{"compound": "ordered In0.75Ga0.25Se", "space_group": "P-1, #2", "system": "point defect Cd_In (site 3 of 3), substituted fraction x = 1/12", "method": "r²SCAN0", "remark": "doubtful", "calculated maximum gap around the Fermi energy [eV]": 0.681, "calculated gap between the highest occupied and lowest unoccupied levels [eV]": 0.000, "total spin magnetic moment of the cell [μ_B]": 0.500, "max. atomic spin moment m_s [μ_B]": 0.065}
{"compound": "chalcopyrite As2SiZn", "space_group": "I-42d, #122", "system": "point defect Mn_Si, substituted fraction x = 1/10", "experiment": "undoped As2SiZn (chalcopyrite, I-42d): band gap = 1.7 eV (298 K)", "method": "SCAN0", "calculated maximum gap around the Fermi energy [eV]": 1.325, "calculated gap between the highest occupied and lowest unoccupied levels [eV]": 0.000, "total spin magnetic moment of the cell [μ_B]": 3, "max. atomic spin moment m_s [μ_B]": 4.173}
{"compound": "Cs3I6La", "space_group": "P42/m, #84", "method": "r2SCAN", "calculated maximum gap around the Fermi energy [eV]": 3.682, "calculated gap between the highest occupied and lowest unoccupied levels [eV]": 3.682}
{"compound": "Hg2Zn4S5Se", "space_group": "P3m1", "method": "PBEsol", "calculated maximum gap around the Fermi energy [eV]": 0.614, "calculated gap between the highest occupied and lowest unoccupied levels [eV]": 0.614}